Computed values

We ran transition-state theory on optB88-vdW//r²SCAN+rVV10 on the reaction O-H* + HfCl4 → O-HfCl3* + HCl at a full inhibitor layer of benzoic acid (bound by PhCOOH + OH* → C7H5O2* + H2O; 5.0 per nm²) on a-HfO2 (6.7 OH/nm²) (lateral cell area 1.19 nm², under 10 Pa of gas) (remark: not checked against measurements; from a constrained structure, not a true saddle; one patch of a glass that a learned potential made; with estimated vibrations) and found that its log k (base 10, k in s⁻¹) for the surface reaction from the adsorbed state at 250 °C is -28.5.
We ran r²SCAN+rVV10 on a full inhibitor layer of benzoic acid (bound by PhCOOH → C7H5O2* + ½ H2) on clean (100)-oriented TiN surface (1.78 nm² supercell, coverage of 5.6 molecules/nm²) (remark: its electronic state is in doubt) and found that its vacuum level relative to the Fermi level, E_vac − E_F is 2.56 eV.